DFT results

| Compound | Symmetry | Method | Result |
|---|---|---|---|
| Pt9CuIn2 | P4/mmm | r2SCAN meta-GGA | Pt 5d PDOS at EF (states/eV/Pt atom) 0.96; Cu 3d PDOS at EF (states/eV/Cu atom) 0.55; In 5s PDOS at EF (states/eV/In atom) 0.24; In 5p PDOS at EF (states/eV/In atom) 0.15 |
| rock-salt TmAs | Fm-3m | r2SCAN meta-GGA | Tm 5d PDOS at EF (states/eV/Tm atom) 0.084; As 4s PDOS at EF (states/eV/As atom) 0.00; As 4p PDOS at EF (states/eV/As atom) 0.072 |
| GdIrSi | Pnma | r2SCAN meta-GGA | Gd 5d PDOS at EF (states/eV/Gd atom) 0.37; Gd 4f PDOS at EF (states/eV/Gd atom) 0.022; Ir 5d PDOS at EF (states/eV/Ir atom) 0.29; Si 3p PDOS at EF (states/eV/Si atom) 0.20 |
| Sc4MgPdGa2 | R-3m | r2SCAN meta-GGA | Sc 3d PDOS at EF (states/eV/Sc atom) 0.63; Pd 4d PDOS at EF (states/eV/Pd atom) 0.16; Ga 4s PDOS at EF (states/eV/Ga atom) 0.013; Ga 4p PDOS at EF (states/eV/Ga atom) 0.097 |
| Ni6BAs2 | P-62m | r2SCAN meta-GGA | Ni 3d PDOS at EF (states/eV/Ni atom) 0.26; B 2p PDOS at EF (states/eV/B atom) 0.081; As 4s PDOS at EF (states/eV/As atom) 0.064; As 4p PDOS at EF (states/eV/As atom) 0.19 |
| Sc3Zn7Al2 | R-3m | r2SCAN meta-GGA | Sc 3d PDOS at EF (states/eV/Sc atom) 1.61; Zn 3d PDOS at EF (states/eV/Zn atom) 0.018; Al 3p PDOS at EF (states/eV/Al atom) 0.39 |
| ZrFe4B | P6/mmm | r2SCAN meta-GGA | Zr 4d PDOS at EF (states/eV/Zr atom) 0.57; Fe 3d PDOS at EF (states/eV/Fe atom) 0.51; B 2p PDOS at EF (states/eV/B atom) 0.21 |
| Sr3ZnGa2 | Cmmm | r2SCAN meta-GGA | Sr 4d PDOS at EF (states/eV/Sr atom) 0.50; Zn 3d PDOS at EF (states/eV/Zn atom) 0.005; Ga 4s PDOS at EF (states/eV/Ga atom) 0.031; Ga 4p PDOS at EF (states/eV/Ga atom) 0.73 |
| La5CoIn2 | Pbam | r2SCAN meta-GGA | La 5d PDOS at EF (states/eV/La atom) 0.84; La 4f PDOS at EF (states/eV/La atom) 0.088; Co 3d PDOS at EF (states/eV/Co atom) 0.31; In 5s PDOS at EF (states/eV/In atom) 0.016; In 5p PDOS at EF (states/eV/In atom) 0.74 |
| Pd3CuAg2 | P-3m1 | r2SCAN meta-GGA | Pd 4d PDOS at EF (states/eV/Pd atom) 0.66; Cu 3d PDOS at EF (states/eV/Cu atom) 0.13; Ag 4d PDOS at EF (states/eV/Ag atom) 0.033 |
| Cu2Sb-type MnFeAs | - | r2SCAN meta-GGA | Mn 3d PDOS at EF (states/eV/Mn atom) 0.29; Fe 3d PDOS at EF (states/eV/Fe atom) 0.54; As 4s PDOS at EF (states/eV/As atom) 0.005; As 4p PDOS at EF (states/eV/As atom) 0.10 |
| YMnNiSi2 | I-4m2 | r2SCAN meta-GGA | Y 4d PDOS at EF (states/eV/Y atom) 0.32; Mn 3d PDOS at EF (states/eV/Mn atom) 0.59; Ni 3d PDOS at EF (states/eV/Ni atom) 0.55; Si 3p PDOS at EF (states/eV/Si atom) 0.21 |
| AgNiSe2 | R-3m | r2SCAN meta-GGA | Ag 4d PDOS at EF (states/eV/Ag atom) 0.065; Ni 3d PDOS at EF (states/eV/Ni atom) 0.33; Se 4p PDOS at EF (states/eV/Se atom) 0.34 |
| La7Mg | Fm-3m | r2SCAN meta-GGA | La 5d PDOS at EF (states/eV/La atom) 0.93; La 4f PDOS at EF (states/eV/La atom) 0.11 |
| NiIrCu2 | P4mm | r2SCAN meta-GGA | Ni 3d PDOS at EF (states/eV/Ni atom) 0.59; Ir 5d PDOS at EF (states/eV/Ir atom) 0.84; Cu 3d PDOS at EF (states/eV/Cu atom) 0.12 |
| YRh4ZnAl2 | P4/mmm | r2SCAN meta-GGA | Y 4d PDOS at EF (states/eV/Y atom) 0.13; Rh 4d PDOS at EF (states/eV/Rh atom) 0.22; Zn 3d PDOS at EF (states/eV/Zn atom) 0.012; Al 3p PDOS at EF (states/eV/Al atom) 0.13 |
| Ti4Ni15Al | P4/mmm | r2SCAN meta-GGA | Ti 3d PDOS at EF (states/eV/Ti atom) 0.085; Ni 3d PDOS at EF (states/eV/Ni atom) 0.28; Al 3p PDOS at EF (states/eV/Al atom) 0.069 |
| aluminium diboride | P6/mmm | r2SCAN meta-GGA | Al 3p PDOS at EF (states/eV/Al atom) 0.067; B 2p PDOS at EF (states/eV/B atom) 0.074 |
| Sr2Pd3InGa4 | P-4m2 | r2SCAN meta-GGA | Sr 4d PDOS at EF (states/eV/Sr atom) 0.57; Pd 4d PDOS at EF (states/eV/Pd atom) 0.27; In 5s PDOS at EF (states/eV/In atom) 0.031; In 5p PDOS at EF (states/eV/In atom) 0.34; Ga 4s PDOS at EF (states/eV/Ga atom) 0.056; Ga 4p PDOS at EF (states/eV/Ga atom) 0.66 |
| CoNi3Pd | P21/m | r2SCAN meta-GGA | Co 3d PDOS at EF (states/eV/Co atom) 1.07; Ni 3d PDOS at EF (states/eV/Ni atom) 1.27; Pd 4d PDOS at EF (states/eV/Pd atom) 0.58 |
| Rb4NaCe3S8 | R-3m | r2SCAN+rVV10 | Ce 5d PDOS at EF (states/eV/Ce atom) 0.007; Ce 4f PDOS at EF (states/eV/Ce atom) 4.86; S 3p PDOS at EF (states/eV/S atom) 0.004 |
| BaMg2NiIn | P4/mmm | r2SCAN meta-GGA | Ba 5d PDOS at EF (states/eV/Ba atom) 0.56; Ni 3d PDOS at EF (states/eV/Ni atom) 0.35; In 5s PDOS at EF (states/eV/In atom) 0.009; In 5p PDOS at EF (states/eV/In atom) 0.41 |
| Ni2MnSe4 | C2/m | r2SCAN meta-GGA | Ni 3d PDOS at EF (states/eV/Ni atom) 0.47; Mn 3d PDOS at EF (states/eV/Mn atom) 0.35; Se 4p PDOS at EF (states/eV/Se atom) 0.48 |
| ZrAg4 | Pnma | r2SCAN meta-GGA | Zr 4d PDOS at EF (states/eV/Zr atom) 1.24; Ag 4d PDOS at EF (states/eV/Ag atom) 0.051 |